| Crystal | Symmetry | System | Method | Remark | Result |
|---|---|---|---|---|---|
| LaPtIn | P-62m, hexagonal | (10-10) slab, half a plane of LaPtIn termination above In | r2SCAN | - | tensile surface stress averaged over directions 1.1 N/m |
| InAlTe3 | Cc, monoclinic | V_Te defect, crystallographic site 4a located at 0.39, 0.43, 0.65 | r2SCAN+rVV10 with HSE06 band edges | further charges may be stable | emission width at 300 K (hole capture at charge -1) 0.33 eV |
| MnPS3 | C2/m, monoclinic | (0 0 1) slab, 3 S termination above P, from the bulk band edges | r2SCAN+rVV10 | - | ionization energy 6.1 eV |
| CsV3O6(SeO3)2 | P63, hexagonal | (10-10) slab, 2 O termination above O | r2SCAN | - | surface energy 0.5 J/m² |
| CdZnO2 | Pna21 | (110) surface, ending in CdO over CdO, from the bulk band edges | HSE06 | - | ionization energy 6.3 eV |
| Y5ScN6 | C2/m | Zr on Y's site, site 4g at 0 0.34 0 | DD-RSH-CAM | - | transition level above valence band (+1/0) 1.07 eV; transition level below conduction band (+1/0) 0.00 eV |
| MoTe0.273Se1.727 | R3m, rhombohedral | random alloy | r2SCAN+rVV10 | - | volume 21 Å³ per atom |
| Ca3Ge4 | P63/m, hexagonal | Al_Ge defect, Wyckoff position 6h (0.37, 0.06, 0.25) | r2SCAN with HSE06 band edges | - | zero phonon line (hole capture at charge -1) 0.42 eV; relaxation energy (hole capture at charge -1) 0.07 eV; emission peak if radiative (hole capture at charge -1) 0.35 eV; emission width at 300 K (hole capture at charge -1) 0.14 eV |
| PbSe2 | Pa-3, cubic | (1 1 0) slab, Se termination above Pb (out of Pb2Se2) and Se, from the bulk band edges | HSE06 | - | ionization energy 4.5 eV |
| perovskite GdTiO3 | - | (1 0 0) slab, 2 O termination above Gd | r2SCAN | - | outer atoms move out from slab middle (O) -0.22 Å |
| quartz (SiO2) | P3221, trigonal | Al_Si–Hf_Si center | PBE0 | - | binding energy (positive if they attract) (Al_Si(0) + Hf_Si(0) → Al_Si–Hf_Si(0)) 0.13 eV; binding energy (positive if they attract) (Al_Si(-1) + Hf_Si(0) → Al_Si–Hf_Si(-1)) -0.17 eV |
| VCrMnAl | F-43m, cubic | (1 1 1) slab, V termination above Mn and, on the other side, Cr termination above Al | r2SCAN | - | mean surface energy 2.53 J/m²; mean tensile surface stress averaged over directions -1.4 N/m |
| wurtzite GaN | P63mc | As on Ga's site, in the growth that favours it most | r2SCAN with HSE06 band edges | - | formation energy with Fermi level in mid gap 2.77 eV |
| CaGeSiO5 | C2/c | (100) surface, ending in O over O and CaGeSiO | r2SCAN | - | surface energy 0.7 J/m² |
| wurtzite AlN | - | V_Al–V_N center | PBE0 | v_Al can rearrange into a lower defect | binding energy (positive if they attract) (v_Al(+1) + v_N(+2) → v_Al–v_N(+3)) 2.29 eV; binding energy (positive if they attract) (v_Al(+1) + v_N(+1) → v_Al–v_N(+2)) 2.82 eV; binding energy (positive if they attract) (v_Al(0) + v_N(+1) → v_Al–v_N(+1)) 2.67 eV; binding energy (positive if they attract) (v_Al(-1) + v_N(+1) → v_Al–v_N(0)) 2.99 eV; binding energy (positive if they attract) (v_Al(-2) + v_N(+1) → v_Al–v_N(-1)) 3.00 eV; binding energy (positive if they attract) (v_Al(-3) + v_N(+1) → v_Al–v_N(-2)) 3.26 eV |
| KAlAs2O7 | P-1, triclinic | (0 1 0) slab, half a plane of K2O2 termination above AsO | r2SCAN | - | mean surface energy 0.51 J/m²; filled surface states above valence top 0.39 eV; mean tensile surface stress averaged over directions 0.8 N/m |